Calculated properties

We ran r2SCAN on ThCuGeP(102) surface (space group P4/nmm) and found that its adsorption energy of whole NH3 in r2SCAN is -1.06 eV.